Computed values

At the r2SCAN level, the three-layer (111) twin lamella in carborundum (SiC) (space group F-43m, no. 216) (both boundaries taken together) shows an expansion normal to the fault of 0.015 Å and a step in an electron's potential energy across the fault (going towards the cation face) of 0.253 eV.
At the RPBE on rescaled r2SCAN geometries level, a substrate-free layer, 1.15 nm thick, parallel to the (111) plane of aluminium (Al) (space group Fm-3m, no. 225) (slab of 5 atomic layers, ordered H adlayer (7.3 atoms/nm²) on the top surface) (remark: this method missed its lab check on elements' work functions) shows a work function (mean of the top and bottom faces) of 3.92 eV.
According to r2SCAN, a Zn atom (bonded to 4 O; 3.66 Å from the defect) at an O vacancy holding two H (charge +2; as one H on metal and a hydroxyl; the missing O was bonded to 2 Ga and 1 Zn; nearest metals Ga at 1.8 Å, Ga at 1.9 Å, Zn at 2.1 Å, Ga at 2.5 Å and Ga at 3.7 Å) in amorphous oxide with a metal composition of In:Ga:Zn = 2:1:1 (remark: such values missed their lab check; a learned potential made the glass) has a quadrupole coupling C_Q of ⁶⁷Zn of 29.7 MHz and a field-gradient asymmetry η of 0.16.
At the r2SCAN level, an O atom (bonded to 2 Ga and 2 Zn at 1.89 to 2.04 Å) in amorphous oxide with a metal composition of In:Ga:Zn = 1:3:2 (sample 7, generated by quenching, no defect introduced) (remark: such values missed their lab check; a learned potential made the glass) shows a quadrupole coupling C_Q of ¹⁷O of 2.43 MHz and a field-gradient asymmetry η of 0.34.